Crystal; Space group; Case; Functional; Remark; Formation energy relative to the most stable Cu site in the extreme Al-rich limit, where a native defect has zero formation energy [eV]; Formation energy relative to the most stable Cu site in the extreme Nb-rich limit, where a native defect has zero formation energy [eV]; Defect formation energy relative to the lowest-energy Cu site, with chemical potentials halfway between their extremes [eV]
NbAl₃; No. 139; Cu_Al, Wyckoff position 2b (Al), D0_22 phase; PBEsol; not checked against measurements; 1.36; 0.24; 0.24